Computed values

At the HSE06 level, the (11-20) facet of rhombohedral SrIn2SnO6 (R-3) (t_film = 5.5 Å) shows an electron affinity χ of 3.7 eV.